Simulation summary

| crystal | system | method | remark | C-C distance in the transition state (breaking bond) [Å] | magnitude of the transition state's imaginary frequency (rigid slab) [cm-1] | net Bader charge on the adsorbate in the transition state [e] | zero-point correction to the forward barrier [eV] |
|---|---|---|---|---|---|---|---|
| the reaction CHCC* → CH* + C2* on Al-terminated RuAl(100) | - | rev-vdW-DF2 | - | 2.02 | 411 | -3.25 | -0.10 |
| reaction CHC* → CH* + C* on Ru(0001) precovered with 3.9 CO per nm² | cell cross-section 1.02 nm^2 | rev-vdW-DF2 | - | 2.10 | 278 | -0.86 | -0.05 |
| splitting of a C6 chain into CCCCC and a single carbon atom (all adsorbed) on the aluminum-terminated (110) face of Al3Ti | chain-C6: a chain of bare carbon atoms | rev-vdW-DF2 | the barrier may be too low, as DFT didn't follow the whole path | 2.38 | 158 | -6.84 | -0.06 |
| CH2CC* fragmentation step giving CH2* + C2* on an Mo(111) slab | - | rev-vdW-DF2 | - | 1.91 | 383 | -2.00 | -0.09 |
| reaction C6H6* → CHCHCHCHCHCH* on Rh(111) | - | rev-vdW-DF2 | - | 2.04 | 492 | -0.29 | -0.10 |
| the reaction CH2CCC* → CH2C* + C2* on Co/Si-terminated CoSi(100) | - | rev-vdW-DF2 | - | 2.05 | 410 | -2.72 | -0.07 |
| CCHCH2CCCHCHC* fragmentation step giving CCH2CHC* + CCHCHC* on an Ir(111) slab | - | rev-vdW-DF2 | - | 2.01 | 554 | -1.03 | -0.10 |
| CCN* → CN* + C* on Si-terminated tetragonal MoSi2(112) | - | rev-vdW-DF2 | - | 2.12 | 270 | -2.59 | -0.07 |
| reaction cyclo[CCCHCHCHCH]* → CCHCHCHCHC* on Si-terminated C54-TiSi2(111) | - | rev-vdW-DF2 | the surface itself rearranges; a much lower path may exist | 1.85 | 243 | -2.65 | -0.12 |
| CHCCHCHCC dissociation into CHCCH and CHCC on the Si-terminated (011) surface of PtSi (lattice axes b < a < c) | - | rev-vdW-DF2 | - | 2.29 | 367 | -2.00 | -0.14 |
| the reaction cyclo[C(CCH2)CCCHCH]* → CH2CC(C)CHCHC* on Ni/Si-terminated NiSi(111) | - | rev-vdW-DF2 | the surface itself rearranges; the barrier may be too low, as DFT didn't follow the whole path; a much lower path may exist | 2.04 | 152 | -3.40 | -0.07 |
| scission of surface-bound CH3CH into surface-bound CH3 and CH on the N/Ti termination of TiN(100) | - | rev-vdW-DF2 | - | 2.24 | 314 | -0.29 | -0.09 |
| (CH3)3CN* dissociation into CH3C(CH3)N* + CH3* on the nitrogen-terminated (10-11) surface of ε-TaN | - | rev-vdW-DF2 | - | 2.19 | 357 | -1.05 | -0.08 |
| the reaction CCCCC* → CCCC* + C* on Ru/Si-terminated CsCl-type RuSi(110) | - | rev-vdW-DF2 | - | 2.04 | 382 | -3.43 | -0.06 |
| reaction cyclo[C(CCH2)CCHCHCH]* → cyclo[CCCHCHCH]* + CH2C* on Si-terminated NiSi2(111) | - | rev-vdW-DF2 | - | 2.42 | 229 | -2.77 | -0.10 |
| scission of surface-bound CCHCHCCC into surface-bound CCHCHC and C2 on the Al/Ir termination of IrAl(110) | - | rev-vdW-DF2 | - | 1.89 | 368 | -2.37 | -0.08 |
| CC(O)O* dissociation into CO2* and C* on Cu(111) | - | rev-vdW-DF2 | - | 2.13 | 329 | -0.84 | -0.04 |
| elementary step CH3NC(CH2)NCH3* → CH3NCNCH3* + CH2* over the Si termination of CoSi2(111) covered by an additional 16.1 Si atoms per nm² | cell cross-section 1.12 nm^2 | rev-vdW-DF2 | the barrier may be too high, as the path starts above the reactants' lowest state; the surface itself rearranges | 2.54 | 123 | -2.66 | -0.12 |
| the reaction CHC(C)C* → CCC* + CH* on Ni(111) | - | rev-vdW-DF2 | - | 1.94 | 421 | -1.28 | -0.06 |
| scission of surface-bound CH3C(CH)CH into surface-bound CH3CCH and CH on the Al/Ni termination of NiAl(110) | - | rev-vdW-DF2 | - | 1.90 | 372 | -2.24 | -0.07 |
| reaction C2H6* → 2 CH3* on Si-terminated ZrSi2(021) (axes c < a < b) | - | rev-vdW-DF2 | - | 2.20 | 767 | -0.21 | -0.14 |
| scission of surface-bound CH3CH into surface-bound CH3 and CH on the Al/Sc termination of Al3Sc(111) | - | rev-vdW-DF2 | - | 2.54 | 303 | -2.04 | -0.15 |
| scission of surface-bound CCCHCC into surface-bound CHCC and C2 on the Al/Rh termination of RhAl(110) | - | rev-vdW-DF2 | - | 2.00 | 454 | -2.47 | -0.05 |
| CH2CH dissociation into CH2 and CH on the Si-terminated (011) surface of IrSi (lattice axes b < a < c) | - | rev-vdW-DF2 | - | 1.99 | 451 | -1.42 | -0.07 |
| CHCHCHCHCHC* decomposition to CHCHCHCHC* + CH* on an Al-terminated γ-TiAl(110) slab | - | rev-vdW-DF2 | - | 2.16 | 356 | -4.80 | -0.05 |
| reaction CCN* → CN* + C* on Al-terminated θ-CuAl2(001) | - | rev-vdW-DF2 | the surface itself rearranges | 2.37 | 75 | -3.65 | -0.09 |
| the reaction CH2CC* → CH2C* + C* on Mo/N-terminated β-Mo2N(001) | - | rev-vdW-DF2 | - | 2.05 | 335 | -1.47 | -0.10 |